Calculated properties

## tetragonal YAgSe2 (P-42_1m)
DFT (r2SCAN) results
E_form: -1.45 eV atom⁻¹

## rhombohedral Pb7S5Se2 (R-3m)
SevenNet-l3i5 (machine-learned potential) results
E_form: -0.55 eV atom⁻¹

## HfIrSn (P-62m)
DFT-PBEsol results
E_form: -0.72 eV atom⁻¹

## rhombohedral MgLu2SiO6 (R-3)
hybrid DFT (HSE06) results
remark: doubtful: it includes the strain energy of another functional's geometry
E_form: -3.26 eV atom⁻¹